Computed values

GGA-PBE predicts that SnBi2Te4 in Cmme has an average volume per atom of 36.1 Å³ per atom.
GGA-PBE gives SnGe2S3 in P3m1 (remark: without LO-TO splitting) a highest-frequency Γ mode without LO–TO splitting of 256 cm⁻¹.
SevenNet-l3i5 (machine-learned potential) predicts that Hg₂Zn₂S₃Se in P3m1, trigonal has an isotropic shear modulus μ (Hill approximation) of 16.61 GPa, a Young's modulus (Voigt–Reuss–Hill average) of 45.05 GPa, an elastic constant C11 of 69.70 GPa, an elastic constant C12 of 41.92 GPa, an elastic constant C13 of 37.22 GPa and an elastic constant C33 of 103.7 GPa.
GGA-PBEsol predicts that CaCN₂ in R3̄m, rhombohedral has a CBM effective mass of 0.61 m_0.